1. molybdenite (MoS2) (P63/mmc), Ti at the Mo position next to N at the S position (TiMo–NS), 2H polytype, at the measured lattice, charge -1, Cs symmetry, local vibrational mode: the 4th highest of 5, mostly of atoms other than the defect's N, in a phonon gap: r²SCAN (remark: its lab check passed, but had no case like this) ν_harm 273 cm⁻¹, localised-mode wavenumber in the harmonic approximation for ¹⁵N rather than ¹⁴N on the defect's N site 272 cm⁻¹
2. Ag replacing Al at the Σ5 (310) symmetric tilt boundary about [001] in the θ phase CuAl2, solute swapped for an Al atom 1.5 Å from the plane of the boundary, one per 0.91 nm² of boundary area: r²SCAN (remark: not checked against measurements) E_seg relative to a substitutional site in bulk CuAl2 (negative if bound) -0.15 eV
3. Al diffusion along the Σ5 (310)[001] symmetric tilt grain boundary in fcc Rh: RPBE (remark: the same calculation in r2SCAN missed its lab check; may depend on the cell's width) diffusion activation energy along [001], including any defect formation 1.97 eV, activation energy in the easiest direction minus the bulk value -1.24 eV, Qgb − Qv + E_seg (minimum over directions, E_seg < 0 for segregation) -1.39 eV
4. 3C-SiC (F-43m), H in an interstitial position next to a C antisite on the Si site (H_i–C_Si), 3C polytype, charge 0, spin 1/2, about C3v symmetry, nucleus: Si with 4 C at 1.87 to 1.95 Å, 3.06 Å from the atom with the most spin, mean of 6 alike: HSE06 net unpaired spin inside the atomic Voronoi polyhedron 0.017 electrons, Ns↑ − Ns↓ in the atom's PAW sphere 0.001 electrons, integrated p spin density inside the atomic PAW sphere 0.005 electrons, d-projected spin magnetization within the atom's PAW sphere 0.002 electrons
5. a bilayer of GaSe-type GaInS2 (S-In-Ga-S from the bottom) on GaSe sliding from AbbA BaaB to AbbA CbbC stacking, sites lettered from the bottom, anions in capitals, strained to a common lattice: rev-vdW-DF2 (remark: not checked against measurements; sensitive to the choice of valence shells) interlayer binding energy (in AbbA CbbC stacking) 15.88 meV/Å², sliding barrier out of AbbA CbbC stacking 14.82 meV per unit cell, sliding barrier per area (out of AbbA CbbC stacking) 1.212 meV/Å², activation energy for interlayer sliding from AbbA BaaB stacking 13.76 meV per unit cell, peak interlayer shear stress (out of AbbA CbbC stacking) 289 MPa
6. bare α-Al2O3(0001), surface Al atom (bonded to 3 O, and to Si of the adsorbate; 0.5 Å above the adsorbate-free surface's top heavy atom) beside intact adsorbed SiH2, coverage 0.73 per nm²: PBEsol ΔSCF on r²SCAN+rVV10 geometries (remark: its lab check passed, but had no case like this; at best metastable, as a reacted form is lower) binding energy offset of the aluminum 2p3/2 photoemission peak from the substrate's own peak -0.27 eV
7. C (Fd-3m), Co at a substitutional site (CoC), charge state -2, 3 unpaired electrons, free-carrier scattering neglected, defect concentration 1 × 10²⁰ cm⁻³: HSE06 (partly with r²SCAN force constants) + T-matrix and Boltzmann transport (remark: the same calculation in r2SCAN missed its lab check on dopants that give free carriers; leaves out scattering by the defect's spin or reorientation; from a small supercell, whose images affect the defect strongly) κL reduction at 300 K 76 %, 1/κ_defective − 1/κ_pristine at 300 K 1.2 m K/kW
8. Sn-doped γ-InSe (space group R3m), 6.25% Sn on the In sublattice, 1.1×10²¹ cm⁻³, bulk layered crystal, periodic neutral dopants, site beside 3 Se and 1 In (upper half of its layer, along z), undoped r2SCAN+rVV10 lattice, site symmetry 3m, no SOC: TASK on r²SCAN+rVV10 geometries (remark: not checked against measurements; another form is close in energy, and other methods may prefer it; its carriers are neither clearly free nor bound) total magnetic moment per dopant 0.54 Bohr magnetons, Sn magnetic moment 0.08 Bohr magnetons, mag. moment on the atoms bonded to Sn 0.20 Bohr magnetons
9. amorphous gallium-zinc oxide (2:1 Ga:Zn), O atom (bonded to 2 Ga and 1 Zn; 2.58 Å from the defect) at an O vacancy holding two H (charge 0; as two H on metals; the missing O was bonded to 3 Ga; nearest metals Ga at 1.8 Å, Ga at 2.1 Å, Ga at 2.2 Å, Zn at 3.4 Å and Ga at 3.5 Å): r²SCAN (remark: such values missed their lab check; a learned potential made the glass) C_Q(¹⁷O) 5.37 MHz, electric field gradient asymmetry parameter 0.51
10. pristine (001) facet of m-HfO2, F atom (bonded to C, and to Hf of the surface; one of 2 alike) of intact adsorbed CHF3, adsorbed at a surface density of 0.95 × 10¹⁴ per cm²: HSE06 ΔSCF on r²SCAN+rVV10 geometries (remark: not checked against measurements; the surface is metastable, as it has a lower form; a bond of the surface opens) F 1s binding energy minus that of F bonded to C in gaseous CHF3 0.35 eV
11. NbBr5(ads) → NbBr4(ads) + Br(ads) on NbSi2(10-12) (Si termination, H precoverage 9.8 nm⁻²), in-plane cell area 1.53 nm²: r²SCAN+rVV10//rev-vdW-DF2 (remark: the same calculation in rev-vdW-DF2 missed its lab check on clean surfaces' barriers; the surface itself rearranges; the layer rearranges into a higher form than its reference, and a lower one may exist) saddle-point energy with respect to the gaseous reactant -1.38 eV, transition-state destabilisation relative to the clean surface, both energies referenced to the gas (positive = less stable) 1.48 eV
12. a-Ga2O3, O atom (bonded to 4 Ga at 1.83 to 2.31 Å), defect-free quenched configuration #5: r²SCAN (remark: such values missed their lab check; a learned potential made the glass) C_Q(¹⁷O) -3.29 MHz, electric field gradient asymmetry parameter 0.84